First-principles data

With DD-r2SCANH, we obtain for CuAuNa2Se2 (C2/m) a computed band gap Eg of 1.8 eV.